First-principles data

Formula  Symmetry  Case  Functional  Remark  Result
Bi4Sb2SeTe8  -  neutral bismuth vacancy (V(Bi)) (next to 2 Se and 4 Te) in a sheet, 30-atom supercell  r2SCAN+D3(BJ)-ATM  -  calculated occupied-unoccupied gap 0.000 eV
GaBiO4  Cmmm  (100) surface plane, t_film = 9.9 Å  MACE-MPA-0 (machine-learned potential)  -  E_surf 1.07 J/m^2
TaNb2Mo3  P4/mmm  -  r²SCAN  -  average DOS within approximately ±0.4 eV of the Fermi level 0.714 states/eV per atom
BaRh2Zn  R-3m  -  HISS+SOC  -  calculated VBM–CBM gap 0.00 eV
Ti2B  C2/m  -  HISS  -  calculated VBM–CBM gap 0.00 eV
Ag4CdGe2S7  Cc  arsenic substitutional on sulfur (As(S)) (site 2 of 7), on 1 of 14 sublattice sites  HSE06  -  lattice parameter along the a axis 17.62 Å; length of lattice vector b 6.901 Å; length of lattice vector c 10.76 Å; avg. dopant–NN distance (4 neighbors) 2.522 Å; change in cell volume per atom 1.214 %
AlB2  P6/mmm  (11-20) surface plane, t_film = 7.5 Å  SevenNet-0 (machine-learned potential)  -  E_surf 1.49 J/m^2
RbCaVCl6  P312  neutral Rb interstitial, 27-atom cell, from the pure elements  r²SCAN  doubtful: the run may have ended in a false, metastable or unconverged electronic or spin state  E_f -3.35 eV
Pb3SnSe4  C2/m  (010) surface plane, t_film = 10.7 Å  PBEsol  -  E_surf 0.48 J/m^2
YTi2Ni9  R-3m  -  r²SCAN  -  bulk elastic modulus 186 GPa
In4GeS3  I4/mmm  -  BEEF-vdW  -  average DOS within approximately ±0.2 eV of the Fermi level 0.261 states/eV per atom
SnSiO4  Cmmm  -  PBEsol+D3(BJ)  -  calculated largest E_g near the Fermi energy 2.205 eV; calculated occupied-unoccupied gap 2.205 eV